Calculated properties

Crystal	Symmetry	System	Method	Remark	Theoretical band-gap energy [eV]	measured
VS2	R3m	-3.6% uniaxial strain along [1-100], other dimensions held	PBEsol+SOC	-	0.0	-
Sb2Se2Te	Cm	-	HSE06+D3(BJ)	-	0.5	-
Sr2AuAs	R3m	-	DFT-r2SCAN	-	0.5	-
Rb2ZnCl2Br2	I4/mmm	-	DFT-r2SCAN	-	3.4	-
Ge5Si2C	P3m1	+1.5% uniaxial strain along [11-20], other dimensions held	DFT-HSE06	-	0.0	-
Au2ZnGeS4	I-42m	on the lattice of Ag2ZnGeS4	DFT-HSE06	-	0.7	-
BeGePAs	Cc	-	DFT-PBEsol	-	0.6	-
SrGeNb2O8	C2/m	-2% biaxial strain in the (001) plane	LAK	-	4.6	-
Cs2Na2OI2	I4/mmm	-	DD-RSH-CAM	-	4.5	-
VFeSb	P63/mmc	+3% uniaxial strain along [1-100], other dimensions held	DFT-PBEsol	-	0.0	-
InAl3N3P	Pm	-	rMS-RPBEl	-	0.2	-
kesterite Cu2MnSnS4	-	on the lattice of Cu2MgSnS4	DFT-HSE06	doubtful	0.9	unstrained Cu2MnSnS4 (stannite, I-42m): band gap 1.59 eV (direct)
GaB4As4Sb	I-4	-	MS-B86bl	-	1.2	-
RbK3SeSO6	P3m1	-	DFT-r2SCAN	-	4.8	-
CaLa2Cu	P4/mmm	-	DFT-PBEsol	-	0.0	-
As3AlN4	R3m	-	DFT-HSE06	-	0.8	-
MoPt	P-6m2	-	DFT-HSE06	-	0.0	-
KRuO3	P21/m	-	PBEsol+SOC	-	0.0	-
2H-ZnS	-	-	DD-RSH-CAM	-	4.1	band gap 3.91 eV (2H, 2 K, gap at Gamma)
AlBAsSb	R3m	at 2 GPa	TASK	-	0.0	-
KHgBiBr3Cl3	P1	-	r2SCAN0	-	4.6	-
Mg3CdHg2S6	C2/m	-	DFT-r2SCAN	-	1.9	-
LiScPtSn	F-43m	+2% biaxial strain in the (001) plane	DFT-HSE06	-	1.0	-
Ga4In2N4SbP	Cm	-	SOGGA	-	0.0	-